According to DFT-r2SCAN, SrPdCu₂Ga intermetallic (#44) has a real part of the relative permittivity at 633 nm of -10 and an ε″(633 nm) of 11.
According to r²SCAN+rVV10, gold niobium telluride (AuNb₂Te₄) (#156) has a real part of the relative permittivity at 633 nm of 18 and an ε″(633 nm) of 12.